At the r2SCAN+rVV10 level, the band of the O-H stretch of hydrogen-bonded OH bonded to two Hf (2 modes per cell) at the reacting site before the step O-H* + MoF6 → O-MoF5* + HF on hydroxylated m-HfO<sub>2</sub>(-111) with 2.3 terminal and 2.3 bridging OH groups per nm² (A<sub>cell</sub> = 1.3 nm²) (remark: such values missed their lab check in r2SCAN+rVV10; other bonds also changed, which the equation doesn't show; rough for a hydrogen-bonded group) shows a Morse-estimated fundamental ν<sub>01</sub> of 2814 cm⁻¹.
According to DFT (LDA), AlN (wurtzite), Mg content 8.33% and Si content 8.33% of cation sites ((0001) film biaxially strained by +1%, one Al<sub>40</sub>Mg<sub>4</sub>Si<sub>4</sub>N<sub>48</sub> SQS, P reversal in 48 f.u., lowest path found, path unconstrained) (remark: not checked against measurements) has a ferroelectric switching barrier of 84.1 meV per formula unit.
According to r2SCAN ΔSCF on r2SCAN+rVV10 geometries, a C atom (bonded to 2 O and C, and to Si of the surface) of intact adsorbed acetic acid on adsorbate-free Si(111) (2×2) surface with adatoms and rest atoms (θ = 0.65 nm⁻²) (remark: the real surface's full reconstruction is left out; at best metastable, as a reacted form is lower; a bond of the surface opens) has a C 1s binding energy (referenced to the vacuum level of the adsorbate-free surface, calibrated to one measured line) of 291.95 eV.
According to optB88-vdW//rev-vdW-DF2, SiClOCH3 adsorbed on Si-terminated HfSi(210) (axes b < c < a) (remark: the same calculation in rev-vdW-DF2 missed its lab check) has an E<sub>f</sub> vs. CH<sub>4</sub>(g), H<sub>2</sub>O(g), SiH<sub>4</sub>(g), HCl(g) and H<sub>2</sub>(g) of -1.82 eV.
According to hybrid DFT (HSE06), paired Nb_W and P_Se substitutionals at adjacent sites in free-standing monolayer 2H-WSe<sub>2</sub> (remark: such sites, shapes and spins missed their lab check) has a nearest-neighbour Nb–P distance in charge state 0 of 2.43 Å, a net atomic charge of Nb from Bader analysis, charge state 0 of 1.48 e, a nearest-neighbour P–W distance in charge state 0 of 2.38 Å, a net atomic charge of P from Bader analysis, charge state 0 of -0.64 e, a N_↑ − N_↓ (q = -1) of 1 μB and a nearest-neighbour Nb–P distance in charge state -1 of 2.45 Å.
According to r2SCAN with HSE06 band edges, the Fe interstitial in cubic ordered ZnSe<sub>0.25</sub>S<sub>0.75</sub> (P-43m, no. 215) (alloy with an ordered atomic arrangement) (remark: a lower state may be missing; a further charge may be stable; a charge may not be stable) has an upper limit of the stable charge-state range of 3 e.
At the ωB97M-V/SMD//B3LYP-D4 level, the first transition state in the aqueous cleavage of the Ge-O bond of Ge(OH)3-OSiH3 (a cluster model of SiGe's oxide) by H3PO4 (4 further explicit waters, etchant at 1 mol/L, associative path; at this point: Ge-O forms) shows a Ge-O WBO (bond to leaving group) of 0.71, an intrinsic atomic orbital partial charge on the central germanium atom of 1.76 e, a net atomic charge of the leaving O from IAO population analysis of -0.99 e and a WBI of the forming Ge–O bond of 0.13.
At the transition-state theory on r2SCAN+rVV10 with PBEsol's prefactor level, Mn_1 on Ru(10-10) (remark: this method missed its lab check on barriers; the slab's magnetism may be an artefact) shows a single-path hopping rate in the second most favorable direction at 25 °C of 0.00013 s⁻¹, a single-path hopping rate in the second most favorable direction at 100 °C of 0.24 s⁻¹, a single-path hopping rate in the second most favorable direction at 250 °C of 1300 s⁻¹ and a single-path hopping rate in the second most favorable direction at 400 °C of 160000 s⁻¹.
At the hybrid DFT (HSE06) level, polar orthorhombic (Pca21) ZrO2 with V on 3.12% of the cation sites and N on 1.56% of the anion sites (stress-free, one quasi-random Zr31VO63N cell, single domain, axis 1 the long one and 3 along the polarization as counted from fluorite) (remark: not checked against measurements) shows a C11 of 316 GPa, a C22 of 391 GPa, a C33 of 390 GPa, a C23 of 128 GPa, a C13 of 90 GPa and a C12 of 120 GPa.
At the LAK on r2SCAN geometries level, an O atom (bonded to 3 Ga; 3.23 Å from the defect) (the lower in coupling of 2 such) at interstitial H (charge -1; as a hydroxyl; nearest metals Ga at 2.4 Å, Ga at 2.6 Å, Ga at 2.6 Å, Ga at 2.7 Å and Ga at 2.8 Å) in amorphous Ga<sub>2</sub>O<sub>3</sub> (a-Ga<sub>2</sub>O<sub>3</sub>) (remark: such values missed their lab check; a learned potential made the glass; metals trap two of the electrons; includes a lasting rearrangement of the glass) shows a ¹⁷O quadrupole coupling C_Q (eQV_zz/h) of 5.64 MHz.
According to TASK, an O-vacancy–H complex near the SiO<sub>2</sub>/Si<sub>0.75</sub>Ge<sub>0.25</sub>(001) interface (Si<sub>0.75</sub>Ge<sub>0.25</sub> strained to Si) (5.6 angstroms inside the SiO<sub>2</sub> (amorphous) from interface 1) (remark: one site in one model; the same calculation in HSE06 missed its lab check) has an ε(+1/0) − E<sub>VBM</sub>, Si<sub>0.75</sub>Ge<sub>0.25</sub> of 0.00 eV.
According to r2SCAN+rVV10, one Si atom on free-standing monolayer h-BN, single B vacancy with 3 rim atoms replaced by O (remark: barely checked against measurements) has an E<sub>b</sub> (most stable site, vs. free atom, positive when bound) of 0.76 eV and an energy relative to an adatom on the pristine sheet, at its deepest site of -0.02 eV.
At the harmonic transition-state theory on RPBE//rev-vdW-DF2 level, the dissociation of MoOBr* into MoBr* and O* on the Si-terminated Mo<sub>3</sub>Si(110) surface precovered with 17.7 Si atoms/nm² (lateral cell area: 1.35 nm²) (remark: the surface itself rearranges; an adsorbed state may be short-lived; the saddle has no imaginary mode on a rigid slab; the search may have missed a lower arrangement of the layer) shows a log10 of the site-normalized backward rate constant in s⁻¹ at unit coverages, 300 °C of 0.3.
According to DD-PBE0 on HSE06 geometries, W incorporated on the Hf sublattice in ordered Hf<sub>0.5</sub>Zr<sub>0.5</sub>O<sub>2</sub> (Pc, no. 7) (polar orthorhombic phase, Hf and Zr in alternate (001) planes, charge -2, spin 1, about C1 symmetry, nucleus: Hf with 7 O at 2.06 to 2.24 Å, 3.29 Å from the atom with the most spin) (remark: hardly checked against measurements for such a metal; this charge is never the stable one; the isotropic part lacks core polarization) has an isotropic component of the ¹⁷⁷Hf hyperfine tensor of 3.17 MHz and a ¹⁷⁷Hf dipolar HFC A<sub>dip</sub> (A∥ = A<sub>iso</sub> + 2A_dip) of 0.36 MHz.
At the hybrid DFT (HSE06) level, a Hf atom (bonded to 6 O at 1.92 to 2.32 Å; 0.2 Å into the amorphous SiO2 from the SiO2/HfO2 interface nearest the channel's upper face) in a stack of Si<sub>0.75</sub>Ge<sub>0.25</sub>(001) channel strained to Si with HfO<sub>2</sub>/SiO<sub>2</sub> as gate dielectric (remark: one small model of the interface; the alloy is an ordered stand-in) shows a ground-state IAO charge of Hf of 1.62 e.
According to r2SCAN on rescaled PBEsol geometries, a free-standing 0.52 nm thick (100) film of Ni (Fm-3m) (3 atomic layers, 300 K, current along [001]) (remark: not checked against measurements) has a ballistic-limit G/W of 11.2 G₀/nm, a ballistic conductance per unit cross-sectional area of 1.66 ×10¹⁵ S/m², an area-normalized ballistic conductance relative to bulk of 0.990, a CRTA conductivity divided by the bulk value at identical τ of 0.967 and a G↑/(G↑ + G↓) in the ballistic limit (↑ = majority spin) of 33 %.